When Ta3Rh3Sb4 (I-43d, No. 220) is calculated with DFT-HSE06, the calculated min. direct gap is 1.06 eV and the calculated band gap including spin-orbit coupling is 0.89 eV.

When ZrNb8 (P-31m, No. 162) is calculated with DFT-r2SCAN, the volumetric mass density is 8.32 g/cm³, the energy relative to competing phases is 37 meV per atom, the atomisation energy per atom is 6.31 eV per atom and the total DOS at the Fermi energy is 1.35 per eV per atom.

When the (111) face of ScCo4In (F-43m, No. 216) is calculated with DFT-r2SCAN, the surface formation energy is 1.92 J m-2.

When Mg4RhPt (I422) (spin-orbit: if heavy) is calculated with the Boltzmann equation for a metal (on r2SCAN's electron-phonon coupling, with PBEsol's spin-orbit correction), the phonon-limited electrical resistivity at 300 K (r2SCAN, including any spin-orbit correction) is 6.67 uOhm cm, the electrical resistivity due to phonon scattering at 300 K in the direction of highest conductivity (r²SCAN plus any spin-orbit coupling correction) is 5.35 uOhm cm, the resistivity along the most resistive direction divided by that along the least resistive (r²SCAN, any spin-orbit correction included) is 2.48, the electron mean free path λ at 300 K (r2SCAN, with any SOC correction) is 22.2 nm, the electron momentum relaxation time at 300 K (Drude model) is 23.2 fs and the r2SCAN square-wire resistivity ρ (w = 8 nm, T = 300 K, any SOC correction included) is 22.7 uOhm cm.

When zinc-blende BeSe (F-43m) (temperature: 300) is calculated with r2SCAN+rVV10, the largest eigenvalue of κ_lat (r2SCAN, phonon BTE, T = 300 K) is 105.37 W/m-K, the isotropic average of the lattice thermal conductivity tensor at 300 K without isotopic disorder (phonon Boltzmann equation, r2SCAN meta-GGA) is 257.00 W/m-K, the r2SCAN BTE 4ph share of heat-carrying phonon scattering at T = 300 K is 8.0 %, the phonon mean free path at which the normalized cumulative κL reaches 0.5 (BTE with r2SCAN, T = 300 K) is 131.4 nm, the BTE-calculated LTC along the a axis at 300 K using r2SCAN is 105.37 W/m-K and the lattice thermal conductivity along the b axis at 300 K (BTE, r2SCAN) is 105.37 W/m-K.

When SrAlTh2TaO9 (P21) is calculated with r2SCAN with the gap of HSE06, with independent particles, the highest principal refractive index n_max (λ → ∞) is 2.11 and the E0 (Wemple-DiDomenico model) is 9.8 eV.

When HfW2O8 (P213) is calculated with r2SCANh, the calculated band gap Eg is 5.29 eV.

When Sr2Pd3O8 (R-3m, No. 166) is calculated with DFT-HSE06, the ΔEf is -1.18 eV per atom.

When the (0001) surface of Ho6WO12 (R-3) is calculated with DFT-r2SCAN, the surface formation energy is 0.94 J m-2.

We ran Meep, on r2SCAN with the gap of HSE06 on Ba4RuH10 (Cmmm, No. 65) and found that its wire grid polarizer contrast ratio at 193 nm is 28.8 dB and its WGP transmittance at 193 nm is 31 %.

We ran r2SCAN+rVV10 on the (100) surface of chalcopyrite ZnSiAs2 (I-42d) and found that its surface formation energy is 1.05 J m-2.

When Zn2Ti3O8 (P31c, No. 159) is calculated with r2SCANh (remark: without LO-TO splitting), the highest-frequency Γ mode without LO–TO splitting is 763 cm-1.

When the (10-14) surface of MoRuP2 (P63/mmc) is calculated with DFT-r2SCAN, the work function φ is 4.99 eV.

We ran DFT-r2SCAN on the (11-21) surface of KGa3Al2SnP6 (P63mc) (remark: may be polar) and found that its surface formation energy is 0.90 J m-2.

We ran self-consistent phonons (a learned potential corrected by r2SCAN+rVV10, on DFT's structure as the potential relaxed it when warm) on Tl2PtSiS4 (I4/mcm, No. 140) (temperature: 300) and found that its minimum static SCPH frequency in the supercell at 300 K with a machine-learned potential corrected to r2SCAN is 14 cm-1, its SCPH static frequency of the lowest cell-doubling phonon at 300 K with an r2SCAN-corrected MLIP is 15 cm-1, its lowest static optical phonon frequency at Γ (SCPH, r²SCAN-corrected potential, 300 K) is 14 cm-1, its static frequency of the softest zone-centre optic mode, when that mode is polar, from SCPH at 300 K using an r²SCAN-corrected interatomic potential is 14 cm-1, its degree of anharmonicity at 300 K (SCPH, machine-learned potential corrected to r2SCAN+rVV10) is 0.23 and its F_vib(300 K, SCPH, r2SCAN-corrected MLIP) is -29.6 meV per atom.

When the (0001) face of CaPb5 (P-3m1, No. 164) is calculated with DFT-r2SCAN, the surface formation energy is 0.37 J m-2.